{"compound": "PuRuB₄", "space_group": "Cmmm, #65", "method": "r2SCAN-L", "remark": "not the ground state", "density of states within about 0.4 eV of the Fermi energy [states/eV per atom]": 0.506, "degree of spin polarisation around E_F [%]": 51.48, "highest spin moment of any atom [μ_B]": 4.523}
{"compound": "VW2Si6", "space_group": "C222", "system": "neutral C interstitial, 36-atom cell", "method": "DFT-r2SCAN", "density of states within about 0.4 eV of the Fermi energy [states/eV per atom]": 0.226}
{"compound": "TiMoCN", "space_group": "P-3m1", "system": "Sn substituting for Ti (next to 6 N), 1 in 8", "method": "HISS+SOC", "remark": "doubtful: the cells may be in different spin or electronic states, so their differences needn't come from the stated change", "density of states within about 0.4 eV of the Fermi energy [states/eV per atom]": 0.280}
{"compound": "VMo₇", "space_group": "R3̄m, #166", "system": "Nb_V center, 1 out of 4", "method": "optPBE-vdW", "density of states within about 0.4 eV of the Fermi energy [states/eV per atom]": 0.592}
{"compound": "MnFeSi2", "space_group": "P4/mmm", "system": "Zn substituting for Fe, 1 in 8", "method": "optPBE-vdW", "density of states within about 0.4 eV of the Fermi energy [states/eV per atom]": 0.669}
{"compound": "Hf3Ta2AlC2", "space_group": "Cm", "method": "BEEF-vdW", "density of states within about 0.4 eV of the Fermi energy [states/eV per atom]": 0.569}
{"compound": "MgPtSi", "space_group": "Pnma, #62", "system": "Al_Si center, 1 out of 16", "method": "DFT-PBEsol", "density of states within about 0.4 eV of the Fermi energy [states/eV per atom]": 0.293}
{"compound": "AuCuNi3Sn2", "space_group": "P1", "method": "optB88-vdW", "density of states within about 0.4 eV of the Fermi energy [states/eV per atom]": 0.665}
{"compound": "CuCoGaO₄", "space_group": "Imma, #74", "system": "Rh_Co center, 1 out of 4", "method": "rMS-RPBEl", "remark": "not the ground state; doubtful", "density of states within about 0.4 eV of the Fermi energy [states/eV per atom]": 0.334, "degree of spin polarisation around E_F [%]": -54.54, "cell spin magnetic moment [μ_B]": 14, "highest spin moment of any atom [μ_B]": 2.771}
{"compound": "ordered TaW₀.₅Mo₀.₅Se₄", "space_group": "P6̄m2, #187", "system": "neutral Mo_Se center (site 2 of 4), 36-atom supercell", "method": "r2SCAN-L", "density of states within about 0.4 eV of the Fermi energy [states/eV per atom]": 0.459}
{"compound": "Ta₅B₂P", "space_group": "Fmmm, #69", "system": "Co_Ta center (4-fold site), 1 out of 20", "method": "DFT-r2SCAN", "density of states within about 0.4 eV of the Fermi energy [states/eV per atom]": 0.271, "degree of spin polarisation around E_F [%]": -4.67, "cell spin magnetic moment [μ_B]": 1.004, "highest spin moment of any atom [μ_B]": 1.069}
{"compound": "L21 FeCo₂Ge", "system": "Mg_Co center, doped with 12.5% magnesium", "method": "DFT-r2SCAN", "density of states within about 0.4 eV of the Fermi energy [states/eV per atom]": 0.369, "degree of spin polarisation around E_F [%]": -28.18, "cell spin magnetic moment [μ_B]": 22.87, "highest spin moment of any atom [μ_B]": 3.113}
{"compound": "Mg₃WPt₁₂", "space_group": "P4/mmm, #123", "method": "DFT-r2SCAN", "density of states within about 0.4 eV of the Fermi energy [states/eV per atom]": 0.660}
{"compound": "Ta₆VRu", "space_group": "I4/mmm, #139", "system": "Ag_Ru center, 1 out of 4", "method": "optB88-vdW", "density of states within about 0.4 eV of the Fermi energy [states/eV per atom]": 0.972}
{"compound": "La₄AgGa", "space_group": "P4/mcc, #124", "system": "Hf_La center, 1 out of 16", "method": "DFT-r2SCAN", "density of states within about 0.4 eV of the Fermi energy [states/eV per atom]": 1.182}
{"compound": "BaAg₃Te₃", "space_group": "R3̄, #148", "method": "HISS", "density of states within about 0.4 eV of the Fermi energy [states/eV per atom]": 0.506}
{"compound": "Pd₅AuIn₄", "space_group": "P4/mmm, #123", "method": "DFT-r2SCAN", "density of states within about 0.4 eV of the Fermi energy [states/eV per atom]": 0.315}
{"compound": "Ba3Zn4Si4", "space_group": "Immm", "system": "neutral Zn interstitial, 33-atom cell", "method": "DFT-PBEsol", "density of states within about 0.4 eV of the Fermi energy [states/eV per atom]": 0.326}
{"compound": "YPdZn", "space_group": "P31m, #157", "system": "In_Zn center, 1 out of 9", "method": "DFT-r2SCAN", "density of states within about 0.4 eV of the Fermi energy [states/eV per atom]": 0.624}
{"compound": "Ti2NiAs", "space_group": "P-1", "method": "DFT-r2SCAN", "density of states within about 0.4 eV of the Fermi energy [states/eV per atom]": 0.768}
{"compound": "Pt₁₂HfIn₇", "space_group": "P3m1, #156", "system": "dopants far apart", "method": "DFT-r2SCAN", "density of states within about 0.4 eV of the Fermi energy [states/eV per atom]": 0.241}
{"compound": "ordered Sr₀.₅Ca₀.₅LaIn₂", "space_group": "R3̄m, #166", "system": "Sn_In center (14-fold site), 1 out of 16", "method": "r2SCAN+SOC", "density of states within about 0.4 eV of the Fermi energy [states/eV per atom]": 0.606}
{"compound": "Ca₅As₃", "space_group": "P6₃/mcm, #193", "method": "GAM", "density of states within about 0.4 eV of the Fermi energy [states/eV per atom]": 0.280}
{"compound": "Ca2Ru2O7", "space_group": "I41/amd", "system": "Ta substituting for Ru, 1 in 8", "method": "DFT-PBEsol", "density of states within about 0.4 eV of the Fermi energy [states/eV per atom]": 0.594}
{"compound": "La₂Zn₆Ge₃", "space_group": "P6̄2m, #189", "system": "In_Zn center (7-fold site), 1 out of 18", "method": "r2SCAN+SOC", "density of states within about 0.4 eV of the Fermi energy [states/eV per atom]": 0.212}
{"compound": "CaMg4Rh", "space_group": "Pmma", "system": "neutral Mg-on-Rh antisite, 24-atom cell", "method": "optB86b-vdW", "density of states within about 0.4 eV of the Fermi energy [states/eV per atom]": 0.561}
{"compound": "RhZn₇", "space_group": "Fm3̄m, #225", "system": "neutral Zn_Rh center, 32-atom supercell", "method": "r2SCAN+SOC", "density of states within about 0.4 eV of the Fermi energy [states/eV per atom]": 0.256}
{"compound": "MnAu₅Al", "space_group": "P4/mmm, #123", "system": "Co_Mn center, 1 out of 4", "method": "BEEF-vdW", "density of states within about 0.4 eV of the Fermi energy [states/eV per atom]": 0.457, "degree of spin polarisation around E_F [%]": 15.61, "cell spin magnetic moment [μ_B]": 2.566, "highest spin moment of any atom [μ_B]": 4.192}
{"compound": "CaMg₅Ga₂", "space_group": "Immm, #71", "system": "Cd_Ga center, 1 out of 6", "method": "MS-B86bl", "density of states within about 0.4 eV of the Fermi energy [states/eV per atom]": 0.335}
{"compound": "Ca₃LaY₃Te₈", "space_group": "R3̄m, #166", "system": "W_Y center, 1 out of 6", "method": "optB88-vdW", "density of states within about 0.4 eV of the Fermi energy [states/eV per atom]": 0.389}
{"compound": "BaCaAu2", "space_group": "P4/mmm", "system": "Sr substituting for Ca, 1 in 8", "method": "HISS", "density of states within about 0.4 eV of the Fermi energy [states/eV per atom]": 0.564}
{"compound": "ScIrSn", "space_group": "P4/nmm, #129", "method": "HSEsol", "density of states within about 0.4 eV of the Fermi energy [states/eV per atom]": 0.213}